DFT results

* Ba1 Hf2 O6 Sr1 in P4/mmm, [110] axis strained uniaxially by +2.4%: PBEsol theoretical electronic band gap 3.49 eV